Formula & Symmetry & System & Method & Result \\
\hline
TiV₂Ru & F4̄3m & - & r2SCAN & cell parameter a 6.046 Å; volumetric mass density 7.538 g cm⁻³; avg. NN distance rNN 2.618 Å; minimum distance between any two atoms 2.618 Å \\
MgZnSiO₄ & C2/m & neutral Zn-on-Mg antisite (site 1 of 2), calculated in a cell of 28 atoms & r2SCAN & mean outward relaxation of the nearest neighbours around the defect 0.025 Å; largest displacement of a host atom 0.028 Å \\
Cu₃Sn & P6₃/mmc & Pd-on-Cu substitution, substituted fraction x = 1/18 & r2SCAN & DOS within ~0.4 eV of EF 0.271 states/eV per atom \\
Pt3Cu2 & R-3m & (10-11) surface, 9.4 Å film & N12 & DOS within ~0.2 eV of EF 0.994 states/eV per atom \\
In3AlAs2Sb2 & Amm2 & Hg substituting for In (site 2 of 2), 1 in 12 & PET-OMat-S (machine-learned potential) & substitutional energy 0.79 eV \\
LaY₃O₆ & Cm & - & PET-MAD-S 1.6 (machine-learned potential) & Debye temperature (elastic) 380.5 K \\
Hg₄Ag₅ & I4/mmm & - & r2SCAN & atomic volume 19.6 Å3/atom \\
Sc2Zn2Al & P4/mbm & - & PBEsol & calculated energy band gap 0.00 eV \\